The (11-20) surface plane of CsO3Cl in No. 160 (12.7 Å film) was studied in SevenNet-0 (machine-learned potential), where its surface energy equals 0.09 J/m2.
Within HSE06, the (10-10) surface of MgGdAg in P-62m (6.6 Å film) (remark: not the ground state; doubtful: it includes the strain energy of another functional's geometry) is found to have a surface energy of 1.34 J/m2.